First-principles data

crystal  symmetry  case  functional  remark  ZPE-uncorrected E_bind(C_i–vacancy) with attraction taken as positive [eV]  energy released when the vacancy captures an interstitial C atom (positive if exothermic, with r²SCAN zero-point correction) [eV]
hexagonal Ti₂AlN  P6₃/mmc  bound C–vacancy pair, with the vacancy on the N site,, C at a site neighboring 6 Ti  RPBE on rescaled r2SCAN geometries  not checked against measurements; the lowest interstitial has a host atom off its site, which may take a high barrier to reach; in the undisturbed crystal it would dissolve less, bind to vacancies more strongly and perhaps move faster  3.38  3.38